- monoclinic Ti₄Co₃IrRh₄ (P2/c, monoclinic): HSE06 hybrid DFT mean density of states in a window of roughly ±0.4 eV centred on E_F 0.480 states/eV per atom
- tetragonal HfCuSiAs (P4/nmm, tetragonal), (100) surface, film 3.6 angstroms in thickness: AM05 (remark: doubtful: it includes the strain energy of another functional's geometry) surface energy σ 1.70 J/m2
- orthorhombic SiO₂ (Ibam, orthorhombic), substitutional tin impurity at the silicon site (site 2 of 2), 1 out of 12: HSE06 hybrid DFT calculated maximum gap around the Fermi energy 6.190 eV, calculated energy gap between occupied and unoccupied states 6.190 eV; vs experiment: undoped SiO2 (quartz, P3121): band gap 9.0 eV (approximate)
- cubic NaBi₂ (Fd3̄m, cubic), substitutional lead impurity at the bismuth site, 1 out of 16: r2SCAN meta-GGA unit-cell parameter a 9.335 Å, doped-site bond distance d_avg, averaged over the 6 nearest neighbours 3.281 Å, change in average atomic volume 0.068 %